Simulation summary

With r2SCAN, we obtain for substitutional Cd on the Al site at the Sb-core 90° Shockley partial in cubic AlSb [#216] (Burgers vector 1/6⟨112⟩, line along ⟨110⟩, glide plane (111), core structure: glide set, with the double-period reconstruction, one defect per 17.5 Å of line) (remark: this method missed its lab check in Si; includes the potential of a charged line, which depends on the cell) a defect–dislocation interaction energy, attraction counted as positive, Fermi energy 0.31 eV above the valence band edge of 0.63 eV and a defect–dislocation interaction energy, attraction counted as positive, Fermi energy 0.77 eV above the valence band edge of 0.63 eV.